Calculated properties

Fe5CoNi in #8 / DFT (r2SCAN) / DOS near E_F (about ±0.2 eV) 0.626 states/eV per atom / spin polarization around the Fermi energy -57.43 % / largest atomic spin magnetic moment 2.893 μB
rammelsbergite (NiAs2) in Pnnm / DFT (r2SCAN) / DOS near E_F (about ±0.2 eV) 0.376 states/eV per atom
Ta5WMn4 in #123 / DFT (PBEsol) / DOS near E_F (about ±0.2 eV) 0.510 states/eV per atom
ZrS in #129 / vdW-DF3-opt1 / DOS near E_F (about ±0.2 eV) 0.682 states/eV per atom / mean Fermi velocity ⟨v_F⟩ 4.851 10⁵ m/s